evGW0@r2SCAN run on Ca2PF in Pmmn, (001)-plane biaxial strain: +1% finished: calculated smallest direct gap = 2.718 eV
GGA-PBEsol run on Sc2Te2Se in Cc, +4.5% shear strain between [010] and [001] (remark: without LO-TO splitting) finished: highest zone-center phonon frequency = 277 cm-1
HISS run on Ge7C in Amm2 finished: volume = 19.5 Å³/atom
r²SCAN run on Pd4Ca2SiGeAs2 in Amm2 (remark: doubtful: the k-mesh, or the interpolation on it, may be too coarse) finished: lattice constant a = 6.045 Å, lattice constant b = 5.992 Å
HSE06+D3(BJ) run on CsTaOBrCl3 in P1 finished: lowest optical phonon at the zone centre (negative if imaginary) = 36.08 cm⁻¹
PET-MAD-S 1.6 (machine-learned potential) run on intermetallic Y6Hg2AlIn3 in I4mm (remark: without LO-TO splitting) finished: highest zone-center phonon frequency = 225 cm-1
GGA-PBEsol run on In3AsS2 in Immm finished: density of states within about 0.2 eV of the Fermi level = 0.270 states/eV per atom, shear modulus (Hill average) = 31.75 GPa, Young's modulus (Hill average) = 82.44 GPa, Poisson's ratio (Hill average) = 0.298, longitudinal speed of sound in a polycrystal = 4.255 km/s, transverse speed of sound in a polycrystal = 2.281 km/s
r2SCANh run on lead hafnium oxide Pb2HfO4 in P4_2/mbc, in the Sn2HfO4 lattice finished: calculated band gap = 3.11 eV